DFT results

rhombohedral Ru2B3 [#166] by time-dependent r²SCAN => energy of the dominant peak in the electron energy-loss spectrum from time-dependent DFT 27.7 eV